Crystal, Symmetry, Method, Result
TiRh2Al3, P4/mmm, DFT (PBEsol), C33 203.7 GPa; C44 122.7 GPa; Voigt-Reuss-Hill Poisson ratio ν_VRH 0.268; aggregate compressional wave velocity VP 6.598 km/s; vt (polycrystal) 3.713 km/s; elastic Debye temperature θD 509.6 K
LaPtBiO6, "P312, #149", DFT (PBEsol), C33 140.1 GPa; C44 57.08 GPa; Voigt-Reuss-Hill Poisson ratio ν_VRH 0.339; aggregate compressional wave velocity VP 4.909 km/s; vt (polycrystal) 2.422 km/s; elastic Debye temperature θD 332.0 K
K2MgCdAs2, "P-4m2, #115", BEEF-vdW, C33 40.64 GPa; C44 13.17 GPa; Voigt-Reuss-Hill Poisson ratio ν_VRH 0.237; aggregate compressional wave velocity VP 3.721 km/s; vt (polycrystal) 2.184 km/s; elastic Debye temperature θD 236.0 K
CaMnCoP2, "I-4m2, #119", DFT (r2SCAN), C33 73.12 GPa; C44 77.49 GPa; Voigt-Reuss-Hill Poisson ratio ν_VRH 0.170; aggregate compressional wave velocity VP 6.277 km/s; vt (polycrystal) 3.958 km/s; elastic Debye temperature θD 530.3 K
Ca2ZnNSb, "P4/mmm, #123", hybrid DFT (HSE06), C33 136.8 GPa; C44 62.96 GPa; Voigt-Reuss-Hill Poisson ratio ν_VRH 0.208; aggregate compressional wave velocity VP 5.409 km/s; vt (polycrystal) 3.285 km/s; elastic Debye temperature θD 397.2 K
Sc3AuIn2Al3, P-62m, DFT (PBEsol), C33 151.8 GPa; C44 75.27 GPa; Voigt-Reuss-Hill Poisson ratio ν_VRH 0.246; aggregate compressional wave velocity VP 5.233 km/s; vt (polycrystal) 3.036 km/s; elastic Debye temperature θD 373.0 K
HfW2S2Se4, "P3m1, #156", rVV10, C33 50.38 GPa; C44 15.35 GPa; Voigt-Reuss-Hill Poisson ratio ν_VRH 0.231
Pb2In2STe4, P-3m1, DFT-LDA, C33 41.12 GPa; C44 9.38 GPa; Voigt-Reuss-Hill Poisson ratio ν_VRH 0.342
Bi3Sb2S, "P-3m1, #164", DFT (PBEsol), C33 69.32 GPa; C44 39.43 GPa; Voigt-Reuss-Hill Poisson ratio ν_VRH 0.363; aggregate compressional wave velocity VP 3.154 km/s; vt (polycrystal) 1.463 km/s; elastic Debye temperature θD 159.9 K
Zr2Cu2GaAl, "P-6m2, #187", DFT (PBEsol), C33 156.7 GPa; C44 80.88 GPa; free-carrier plasma energy averaged over all directions 3.938 eV; in-plane Drude plasma frequency 3.656 eV; c-axis unscreened plasma energy 4.449 eV; ρ × λ (directional average) 11.91 10⁻¹⁶ Ω m²
RbLiTeCl6, "P312, #149", DFT (PBEsol), C33 15.29 GPa; C44 6.32 GPa; Voigt-Reuss-Hill Poisson ratio ν_VRH 0.313; aggregate compressional wave velocity VP 2.817 km/s; vt (polycrystal) 1.471 km/s; elastic Debye temperature θD 156.7 K
YTiO, P4/nmm, rVV10, C33 229.4 GPa; C44 82.17 GPa; Voigt-Reuss-Hill Poisson ratio ν_VRH 0.275; aggregate compressional wave velocity VP 6.392 km/s; vt (polycrystal) 3.560 km/s; elastic Debye temperature θD 471.2 K
chalcopyrite ZnSiSb2, -, DFT (PBEsol), C33 85.30 GPa; C44 41.51 GPa; highest Γ-point phonon frequency of the simulation cell 337.3 cm⁻¹; Voigt-Reuss-Hill Poisson ratio ν_VRH 0.262; aggregate compressional wave velocity VP 4.387 km/s; vt (polycrystal) 2.492 km/s
AgLa2Y, "P4/mmm, #123", DFT (PBEsol), C33 56.97 GPa; C44 27.67 GPa; Voigt-Reuss-Hill Poisson ratio ν_VRH 0.315; aggregate compressional wave velocity VP 3.064 km/s; vt (polycrystal) 1.594 km/s; elastic Debye temperature θD 173.3 K
Ca2AuO2Br, "R-3m, #166", BLYP, C33 104.2 GPa; C44 16.21 GPa; Voigt-Reuss-Hill Poisson ratio ν_VRH 0.327; aggregate compressional wave velocity VP 4.114 km/s; vt (polycrystal) 2.084 km/s; elastic Debye temperature θD 251.4 K
SrAu2MgSn, "I-4m2, #119", hybrid DFT (HSE06), C33 88.96 GPa; C44 22.82 GPa; Voigt-Reuss-Hill Poisson ratio ν_VRH 0.348; aggregate compressional wave velocity VP 3.272 km/s; vt (polycrystal) 1.579 km/s; elastic Debye temperature θD 182.0 K